DFT results

- TiNb$_3$Re$_2$B$_4$ (#25), (013) facet: r2SCAN surface formation energy 2.99 J/m^2
- CuHgZnBeAlTe$_5$ (#5), (150) facet: r2SCAN+rVV10 surface formation energy 0.47 J/m^2
- Mg$_{17}$Sb$_4$Te$_{11}$ (#44), (010) facet: r2SCAN+rVV10 surface formation energy 0.41 J/m^2
- RbAl$_6$O$_2$N$_5$ (#115), (001) facet: r2SCAN+rVV10 (remark: may be polar) surface formation energy 2.60 J/m^2
- Zn$_2$Ge$_3$Ta$_2$O$_{13}$ (#2), (100) facet: r2SCAN surface formation energy 1.10 J/m^2
- Ba3Cu2ScInO5Te2 (Cmce), (010) surface: r2SCAN (remark: may be polar) surface formation energy 1.13 J/m^2
- K2SbOF5 (P31), (10-12) surface: r2SCAN+rVV10 surface formation energy 0.31 J/m^2
- Zn3(IO6)(IO3) (R3), (0001) surface: r2SCAN (remark: may be polar) surface formation energy 0.54 J/m^2
- LiCu$_3$BeSi$_2$SeS$_6$ (#9), (101) facet: r2SCAN (remark: may be polar) surface formation energy 0.48 J/m^2
- ordered Hf$_{0.8}$Ti$_{0.2}$N (#87), (310) facet: r2SCAN surface formation energy 1.62 J/m^2
- NiRhAl$_2$ (#225), (111) facet, spin polarisation off: r2SCAN+rVV10 surface formation energy 2.16 J/m^2
- CsHf$_3$Te$_3$ (#176), (12$\bar{3}$0) facet: r2SCAN+rVV10 surface formation energy 0.27 J/m^2
- alpha-silicon nitride, (21$\bar{3}$0) facet: r2SCAN (remark: may be polar) surface formation energy 2.97 J/m^2; vs observed: Si3N4 (phase not stated): mean surface energy = 1.8 J/m² (clean powder surface)
- CaPt$_2$Ga$_2$ (#139), (114) facet: r2SCAN surface formation energy 1.10 J/m^2
- ordered Ba$_{0.5}$Sr$_{0.5}$SbO$_3$ (#146), (0001) facet: r2SCAN surface formation energy 0.38 J/m^2
- Cu$_2$Al (#63), (010) facet: r2SCAN surface formation energy 1.25 J/m^2